Calculated properties

Within ωB97M-V//ωB97X-D3(BJ), the gas-phase silylation WOCl4 + SiH2Cl2 → WO(SiHCl2)Cl3 + HCl (remark: not checked against measurements) is found to have an enthalpy of reaction at 298 K of 57.3 kJ/mol, a Gibbs free energy of reaction at 100 °C and 1 bar of 61.1 kJ/mol, a Gibbs free energy of reaction at 200 °C and 1 bar of 62.7 kJ/mol, a Gibbs free energy of reaction at 300 °C and 1 bar of 64.3 kJ/mol and a Gibbs free energy of reaction at 400 °C and 1 bar of 65.9 kJ/mol.
the gas-phase protolysis IrCp(CO)2 + HI → IrI(CO)2 + CpH was studied in CCSD(T)//ωB97X-D3(BJ) (remark: the same calculation in ωB97M-V missed its lab check on transition metals' reaction enthalpies), where its enthalpy of reaction at 298 K equals 80.6 kJ/mol.
Within CCSD(T)//PBE0-D3(BJ), the gas-phase reaction GaH2(NHtBu) → GaH2(NH2) + Me2C=CH2 (remark: not checked against measurements) is found to have a reaction enthalpy at 298 K of 63.0 kJ/mol.
Within ωB97M(2)//PBE0-D3(BJ), the gas-phase reaction WEt5 → WHEt4 + C2H4 (remark: not checked against measurements) is found to have a reaction enthalpy at 298 K of 87.9 kJ/mol.